DFT-r2SCAN predicts that melt-quenched amorphous Ta₀.₆₆Hf₀.₁₃Si₀.₁₂Zr₀.₀₉Ox (remark: a learned potential made the glass) has a static dielectric constant of 17.2.